First-principles data

* CuAg3Au2 (C2/m, no. 12), (11-2) surface: r2SCAN electron work function 4.7 eV
* LiNiSn (Pmmn, no. 59), (100) surface, NSP calculation: r2SCAN electron work function 3.6 eV
* Ru8B3 (P63/mmc), (10-10) surface: r2SCAN electron work function 4.9 eV
* Mg3Cu2 (P4132, no. 213), (110) surface: r2SCAN electron work function 3.5 eV
* Ta2RuOs (Fm-3m, no. 225), (211) surface: r²SCAN+rVV10 electron work function 4.4 eV
* VIr4Be3 (Pmmn), (111) surface: r2SCAN electron work function 5.0 eV
* Mn5Si3-type Zr5Si3 (P63/mcm), (0001) surface: r2SCAN electron work function 3.2 eV
* W4Pt2C3 (P63/mmc, no. 194), (0001) surface: r2SCAN electron work function 4.8 eV
* Lu2Ir3Al9 (Cmcm), (010) surface: r2SCAN electron work function 3.6 eV
* NiB (P42/nmc), (112) surface, no spin: r2SCAN electron work function 5.3 eV
* Ti2Al3 (C2/m, no. 12), (11-2) surface: PBEsol electron work function 4.4 eV
* MnP-type zirconium monotelluride, (211) surface: r2SCAN electron work function 3.6 eV
* V2MnSi6 (C222, no. 21), (130) surface: r2SCAN electron work function 4.3 eV
* Pd8Au7In3 (Cmmm), (110) surface: r²SCAN+rVV10 electron work function 4.6 eV
* Cu2Al (I4/mmm, no. 139), (103) surface: r2SCAN electron work function 4.8 eV
* Hg2Al2C (R-3m), (01-15) surface: r2SCAN electron work function 4.0 eV